bare (100) surface of MgO, ordered monolayer of the thiol C4H10S (R-SH → RS* + H*, R = butyl, H* on a surface anion), 3.25 molecules per nm², 2 per cell
functional: BEEF-vdW on rev-vdW-DF2 geometries
remark: not checked against measurements; protons moved, so the layer isn't quite the equation's product
energy change per molecule on reaction of the gas with the uncoated surface (negative if energy is released): -0.49 eV

GaN(10-10), with one F on each top Ga and one H on each top N, O atom (in Cl2MoO2; bonded to Mo, and to Ga of the surface) of reacted MoO2Cl2 (turned into Cl2FMoO2 (with F from the slab, on F and Ga)), coverage 1.01 per nm²
functional: PBEsol ΔSCF on r2SCAN+rVV10 geometries
remark: not checked against measurements; other products may be lower
ΔBE(O 1s) vs. O bonded to Mo in MoO₂Cl₂(g): -1.43 eV

gallium(III) phosphide (GaP) (F4̄3m, #216), Zn_Ga at the P core of the 30° Shockley partial dislocation, Burgers vector 1/6⟨112⟩, line along ⟨110⟩, glide plane (111), core structure: glide set, with its core atoms paired along the line, one defect per 15.4 Å of line
functional: HSE06 on r2SCAN geometries
remark: not checked against measurements
most stable charge state at the dislocation core with the Fermi level at mid-gap: -1 e
lowest-formation-energy charge state in the bulk crystal, E_F at midgap: -1 e

an O vacancy with added Cl near the interface of SiO2 on Si3N4, 0.2 Å into the amorphous Si3N4 from interface 1
functional: DFT-r2SCAN
remark: one site in one model; a metastable level in HSE06; the defect moves or rebonds away from this site; the same calculation in HSE06 missed its lab check
defect level (0/-1) above E_V of a-Si₃N₄: 0.90 eV

a-Ga-Zn-O (cation ratio Ga:Zn = 2:1), Ga atom (bonded to 4 O at 1.83 to 1.89 Å) (the lower in coupling of 2 such), defect-free, quenched sample 3
functional: LAK on r2SCAN geometries
remark: such values missed their lab check; a learned potential made the glass; the sign means little, as η is near 1
⁷¹Ga quadrupolar coupling constant C_Q: -12.9 MHz

4H-silicon carbide, Mg-for-Si substitution paired with a vanadium-for-Si substitution, 4H polytype, charge -1, on the Si site with 4 C at 1.88 to 1.89 Å and the Si site with 4 C at 1.89 to 1.90 Å, atom: C with 1 V at 1.82 Å, 2 Si at 1.86 Å and 1 Mg at 2.14 Å, 1.8 Å from the defect
functional: HSE06 ΔSCF on r2SCAN geometries
remark: such values missed their lab check
C 1s binding energy shift with respect to the corresponding site in the pristine bulk: -0.87 eV
ΔE_B(C 1s) relative to the perfect-crystal C site average: -0.90 eV

Al₃Ni₂ (P3̄m1, #164), Br bound to the Ni vacancy
functional: PBEsol on rescaled r2SCAN geometries
remark: not checked against measurements; the lowest interstitial has a host atom off its site, which may take a high barrier to reach
log10 of the vacancy-to-host-atom ratio at which half of the bromine is trapped at 100 °C: -17.9
log10 of the vacancy-to-host-atom ratio at which half of the bromine is trapped at 400 °C: -9.8
log10 of the vacancy-to-host-atom ratio at which half of the bromine is trapped at 800 °C: -6.0

V-doped InGaZnO₄ (R3m, 11.1% of In sites substituted, 1.4×10²¹ cm⁻³), crystal with Ga and Zn in separate layers, periodic array of neutral dopants, at the undoped r2SCAN lattice, site symmetry m, no spin-orbit coupling
functional: TASK on r2SCAN geometries
remark: not checked against measurements; another form is close in energy, and other methods may prefer it; the relaxation didn't fully converge
calculated centre of gravity of the lowest majority-spin impurity band in the gap above the valence-band edge: 1.64 eV
calculated bottom of the lowest majority-spin impurity band in the gap, above the valence band edge: 1.59 eV
calculated upper band edge of the lowest majority-channel dopant band within the bandgap, referenced to the VBM: 1.70 eV
lowest in-gap impurity-band filling (majority spin): 100 %
V contribution to the lowest impurity band within the band gap, majority-spin channel: 87 %
V-neighbor weight of the lowest impurity band in the majority-spin gap: 7 %

product complex of the gas-phase ligand exchange Sb(N(CH3)2)3 + Zn(C2H5)2 → Sb(N(CH3)2)2(C2H5) + Zn(N(CH3)2)(C2H5), singlet
functional: ωB97X-D3(BJ)
entropy relative to the separated reactants at 298 K and 1 bar: -196.5 J/(mol K)
N–Zn bond length (additional bond between the reactants): 2.12 Å
Mayer bond order (MBO) of the additional N–Zn bond linking the reactants: 0.33
Hirshfeld fragment charge (first reactant): -0.12 e

gaseous Ti(OMe)3(OSiMe3), name: trimethoxo(trimethylsiloxo)titanium
functional: G0W0@ωB97X-D3(BJ)//ωB97X-D3(BJ)
remark: not checked against measurements
BE of occupied level 13 (levels counted from the highest, degeneracies grouped): 15.5 eV
BE of occupied level 14 (levels counted from the highest, degeneracies grouped): 15.5 eV
BE of occupied level 15 (levels counted from the highest, degeneracies grouped): 15.9 eV
BE of occupied level 16 (levels counted from the highest, degeneracies grouped): 21.9 eV
BE of occupied level 17 (levels counted from the highest, degeneracies grouped): 21.9 eV
BE of occupied level 18 (levels counted from the highest, degeneracies grouped): 22.7 eV

orthorhombic (Pca2_1) Hf₀.₅Zr₀.₅O₂(001) ferroelectric capacitor with O-terminated IrO₂(100) electrodes at zero bias, 8 cation planes thick, ordered alloy, rutile IrO2 strained to fit the film, abrupt single-domain model, polarization counted from cubic fluorite, with 1 O added for each outermost cation at its top interface, polarized toward the top interface
functional: RPBE on r2SCAN+rVV10 geometries
remark: the same calculation in HSE06 missed its lab check; carriers spilled into the film in r2SCAN+rVV10, so barriers and fields reflect a pinned band edge, not the interface
E_C − E_F at the interface that the polarisation points away from: 3.33 eV
electron injection barrier at the electrode to which the polarization points: 4.61 eV
depth of the valence-band maximum below the electrode Fermi level (P away from the interface): 0.87 eV
depth of the valence-band maximum below the electrode Fermi level (P toward the interface): -0.41 eV

Mo3Si (Pm-3n), B trapped at a vacancy of Mo, B next to 2 Si and 6 Mo, including the vacancy's formation, B taken from α-rhombohedral B, removed Mo referred to the pure element
functional: PBEsol on rescaled r2SCAN geometries
remark: not checked against measurements
solution energy E_sol excluding zero-point energy: 2.26 eV